DFT results

Formula  Symmetry  Case  Theory  Remark  Result
cubic O3Y2  -  Si_{Y}-Ge_{Y} associate, charge -2, C1 symmetry, local vibrational mode: the 3rd highest of 3, mainly a stretch of O-Si  r²SCAN  its lab check passed, but had no case like this  Δω_harm (²⁸Si→³⁰Si at defect Si) -4.7 cm-1; harmonic wavenumber shift Δν for ¹⁸O-for-¹⁶O substitution at one oxygen atom 1.70 Å from the defect's silicon -18.6 cm-1
bixbyite In2O3  Ia-3, cubic  O_{i}-W_{In} associate, charge +1, C1 symmetry, local vibrational mode: the 3rd highest of 5, mostly of atoms other than the defect's O  r²SCAN  its lab check passed, but had no case like this  ν_harm(¹⁸O) − ν_harm(¹⁶O) for isotopic substitution of the defect O -1.8 cm-1
wurtzite ZnO  P63mc  Cu on Zn's site next to interstitial Li, charge +1, C1 symmetry, local vibrational mode: the highest of 2, mainly a stretch of O-Li  r²SCAN  its lab check passed, but had no case like this; may lie within the host's longitudinal optical band  Δω_harm (⁷Li → ⁶Li at the defect) 22.4 cm-1; harmonic wavenumber shift Δν for ¹⁸O-for-¹⁶O substitution at one oxygen atom 1.88 Å from the defect's lithium -9.7 cm-1
wurtzite GaN  P63mc  B on Ga's site next to interstitial Be, charge 0, C1 but nearly Cs symmetry, local vibrational mode: the 13th highest of 13, in a phonon gap  r²SCAN  its lab check passed, but had no case like this  isotopic shift Δν in the harmonic approximation (¹⁰B relative to ¹¹B at the B atom of the defect) 1.1 cm-1
HfO4Zr  Pc, monoclinic  N_{O}-La_{Zr} associate, polar orthorhombic phase, Hf and Zr in alternate (001) planes, charge +2, at a 3-fold site of O, C1 symmetry, local vibrational mode: the only one  r²SCAN  its lab check passed, but had no case like this  isotopic shift in harmonic frequency on replacing the defect's ¹⁴N with ¹⁵N -20.4 cm-1